Calculated properties

Hf4Ta4Se3S (space group I4mm) was studied in rVV10, where its formation energy from the elements equals -0.76 eV atom⁻¹.
Within vdW-DF-cx, InCuCl4 (space group I-4, No. 82) is found to have a formation energy from the elements of -1.00 eV atom⁻¹.
Within r2SCAN meta-GGA, SnSiP2 (space group I-42d, No. 122) is found to have a formation energy from the elements of 0.06 eV atom⁻¹.
Within r2SCAN+SOC, AuLaSrS3 (space group Cmcm, No. 63) is found to have a formation energy from the elements of -1.85 eV atom⁻¹.